Computed values

DFT (PBEsol) predicts that the (100) surface of GaAl3BAs5 in Imm2 (3.9 Å film) has a calculated band gap of 1.27 eV.
SG4 gives Nb₃W₉S₁₆Cl₂Te₆ in Cm (widely separated impurity pair) (remark: doubtful: it includes the strain energy of another functional's geometry) an energy change ΔE on forming the pair from isolated defects of -0.868 eV.
r2SCAN+rVV10 gives substitutional tellurium on the sulfur site (Te(S)) (next to 1 Cu and 3 Ti) in Cu₂Ti₃CrS₈ in R3̄m (1 in every 16 substituted) (remark: not the ground state; doubtful) a spin polarisation near the Fermi level of -8.56 % and a total spin moment per cell of 5.274 μB.
r2SCAN+D4 gives the neutral phosphorus vacancy (V(P)) (site 4 of 4) in In₄P₂AsSb in Pm (calculated in a cell of 32 atoms) (remark: doubtful) a total spin moment per cell of 0.444 μB and a highest spin moment of any atom of 0.046 μB.
r2SCAN meta-GGA gives the (112̄0) MgAgCl₃ surface in R3̄ (13.0 Å thick layer) a surface formation energy of 0.27 J/m².
mTASK gives HfSn₂Se₆ in P3̄1m a calculated direct band gap of 1.294 eV.
r2SCAN meta-GGA predicts that substitutional cadmium on the zinc site (Cd(Zn)) (6-fold site) in SrZn₂ in P6₃/mmc (1 in every 24 substituted) has a lattice constant a of 5.883 Å, a unit cell dimension c of 8.993 Å, an average bond length at the dopant site (6 nearest neighbors) of 2.808 Å and a per-atom volume change ΔV/V_0 of 0.999 %.
Experimentally, undoped Se (P3121) has a band gap of 1.75 eV (300 K). HSE06+D3(BJ) predicts that a substitutional aluminum dopant (Al(Se)) in trigonal selenium (with 5.56% aluminum) has a calculated widest band gap in the vicinity of the Fermi level of 0.613 eV and a calculated occupied-unoccupied gap of 0.000 eV.
r2SCANh gives KAgRuF₆ in P312 (remark: doubtful: the cell's symmetry or starting geometry may have kept it from a lower structure) a calculated widest band gap in the vicinity of the Fermi level of 1.797 eV, a calculated occupied-unoccupied gap of 1.797 eV and a highest spin moment of any atom of 1.686 μB.
r2SCAN meta-GGA gives the (0001) Cu₃Si₂ surface in R3̄m (9.8 Å thick layer) an electronic DOS in a window of about ±0.2 eV centered on the Fermi energy of 0.414 states/eV per atom.
mBEEF gives a neutral Te interstitial in Pt5S4Se3Te3 in P3m1 (45-atom cell) an electronic DOS in a window of about ±0.4 eV centered on the Fermi energy of 0.261 states/eV per atom.
HSE06 hybrid DFT gives the neutral zirconium vacancy (V(Zr)) (site 1 of 2) in Zr₂TiGeO₈ in P1 (calculated in a cell of 36 atoms) a mean radial displacement of the defect's first coordination shell (positive outward) of 0.238 Å and a largest host-atom relaxation distance of 0.838 Å.
DFT-LDA gives the (110) surface of Cs3IrH6 in Fm-3m (9.5 Å film) an electron affinity (EA) of 2.05 eV.
r2SCAN+D3(BJ) gives HfZr2S2Te4 in Cm a mean bond length at the Te site for 3-fold coordination of 2.898 Å.
r2SCAN+D4 gives the (0 1 0) K₂MgH₃F surface in Immm (10.1 Å thick layer) an electron affinity (EA) of 0.61 eV.
HISS predicts that substitutional zinc on the copper site (Zn(Cu)) in orthorhombic copper germanium selenide (with 10% zinc) has an electronic DOS in a window of about ±0.4 eV centered on the Fermi energy of 0.088 states/eV per atom.
DFT (PBEsol) gives SrCaSi2N2 in P21/m a calculated band gap of 0.00 eV.
r2SCAN meta-GGA predicts that the neutral fluorine vacancy (Vac(F)) (site 1 of 9) in monoclinic lithium hexafluorovanadate(III) (calculated in a cell of 60 atoms) has a total spin moment per cell of 13 μB and a highest spin moment of any atom of 2.038 μB.
r2SCAN meta-GGA predicts that a sheet of TaSn3SSe7 in Pm (1 layer) has an electronic DOS in a window of about ±0.2 eV centered on the Fermi energy of 0.148 states/eV per atom.
BEEF-vdW predicts that substitutional tin on the mercury site (Sn(Hg)) (10-fold site) in Ba₃Hg₁₀In in C2/m (1 in every 20 substituted) has an electronic DOS in a window of about ±0.4 eV centered on the Fermi energy of 0.498 states/eV per atom.
DFT-LDA gives a (001)-cut slab of MoNi₂ (approximately 11 Å thick, with Pt on the outermost Ni sites) a vacuum work function of 4.98 eV.
revTPSS gives As substituting for S in CuAlSTe in I212121 (1 in 8) a calculated widest band gap in the vicinity of the Fermi level of 0.819 eV and a calculated occupied-unoccupied gap of 0.000 eV.
HSE06 hybrid DFT gives substitutional aluminum on the zinc site (Al(Zn)) (site 1 of 2) in Cd₂Hg₃Zn₃S₈ in P4̄ (1 in every 6 substituted) a calculated widest band gap in the vicinity of the Fermi level of 1.637 eV and a calculated occupied-unoccupied gap of 0.000 eV.
r2SCAN meta-GGA gives As substituting for Sn in Ni2AuSn in I4/mmm (1 in 8) an electronic DOS in a window of about ±0.4 eV centered on the Fermi energy of 0.569 states/eV per atom.
HSE06 hybrid DFT gives the (1 0 1) Ca₉In₄ surface in I4/m (9.8 Å thick layer) a calculated band gap of 0.00 eV.
r2SCAN+rVV10 predicts that Fe substituting for Ta (site 1 of 2) in 6R-TaS2 in R3m (1 in 8) has a substitution energy of 2.34 eV.
DFT (PBEsol) predicts that BaAl₂Ti₂O₈ in P3̄ has a V/N of 16.2 Å3/atom.
DFT (PBEsol) predicts that the neutral titanium vacancy (V(Ti)) in Ti₆N in P3̄1m (28-atom simulation cell, N-rich chemical potentials) has a ΔE_f of 2.44 eV.
DFT (PBEsol) predicts that S substituting for Br in Pb2As3O6Br in P21/m (1 in 4) has a substitution energy of 2.70 eV.
DFT (PBEsol) predicts that the (101̄0) Mg₃Y₃AgZn₂ surface in P6̄2m (6.5 Å thick layer) has a vacuum work function of 3.09 eV.
HSE06 hybrid DFT gives a neutral oxygen interstitial (Oᵢ) in RuCuZn₂ in C2/m (36-atom supercell, referenced to the pure elements) (remark: doubtful: it includes the strain energy of another functional's geometry) a ΔE_f of 0.02 eV.
HSE06 hybrid DFT predicts that LuIr₃B₂ in P6/mmm has an electronic DOS in a window of about ±0.4 eV centered on the Fermi energy of 0.223 states/eV per atom.